r²SCAN run on Ca2Fe12P7 in P-6 finished: theoretical VBM–CBM gap = 0.0 eV
r²SCAN run on ZrCoSn in P-62m, #189 finished: theoretical VBM–CBM gap = 0.0 eV
HSE run on LaMgI5 in Cmcm, #63 finished: theoretical VBM–CBM gap = 2.6 eV
HSE run on Ag2ICl in R-3m finished: theoretical VBM–CBM gap = 1.7 eV
HSE run on BaSeS in C2/m finished: theoretical VBM–CBM gap = 2.4 eV
r²SCAN run on C49 zirconium disilicide finished: theoretical VBM–CBM gap = 0.0 eV; vs measured: band gap = 0 eV (metallic, no gap)
r2SCAN+rVV10 run on Ni5GeTe2 in I4/mmm finished: theoretical VBM–CBM gap = 0.0 eV
HSE run on LiGaO2 in Pmc21 finished: theoretical VBM–CBM gap = 5.0 eV; vs measured: LiGaO2 (orthorhombic, Pna21): band gap = 5.6 eV
HSE run on aluminium tantalate in C2/m, #12 finished: theoretical VBM–CBM gap = 5.8 eV
HSE run on Cs2LiScCl6 in R-3m, #166 finished: theoretical VBM–CBM gap = 5.4 eV
r²SCAN run on BiCd2GaO6 in R3 finished: theoretical VBM–CBM gap = 0.2 eV
r²SCAN run on TaRhGe in Pnma, #62 finished: theoretical VBM–CBM gap = 0.0 eV
HSE run on Rb2ScInO4 in P2/m, #10 finished: theoretical VBM–CBM gap = 4.4 eV
vdW-DF-cx run on matlockite-type barium chloride fluoride finished: theoretical VBM–CBM gap = 5.3 eV
optB86b-vdW run on Cu2CdI4 in C2/m, #12 finished: theoretical VBM–CBM gap = 1.2 eV
HSE run on RaBeSe2 in C2/c, #15 finished: theoretical VBM–CBM gap = 3.2 eV
r2SCAN+rVV10 run on Bi2HgS4 in C2/m, #12 finished: theoretical VBM–CBM gap = 1.5 eV
HSE run on rhombohedral LN in R3c, #161 finished: theoretical VBM–CBM gap = 5.0 eV; vs measured: band gap = 4.19 eV (ultraviolet reflectivity)
HSE run on La3AsS3 in Pnma, #62 finished: theoretical VBM–CBM gap = 0.8 eV
r2SCAN+rVV10 run on Sr2SnSe3 in Imm2, #44 finished: theoretical VBM–CBM gap = 2.0 eV
r²SCAN run on B2 ScPt in Pm-3m, #221 finished: theoretical VBM–CBM gap = 0.0 eV; vs measured: band gap = 0 eV (CsCl type, a metal, no gap)
an optimally tuned hybrid with spin-orbit coupling run on Zn(OH)2 in Cmc21 finished: theoretical VBM–CBM gap = 5.8 eV
DD-r2SCANH run on AlB2N3 in P-62m, #189 finished: theoretical VBM–CBM gap = 5.1 eV
HSE run on ZnSc2O4 in Fd-3m finished: theoretical VBM–CBM gap = 4.9 eV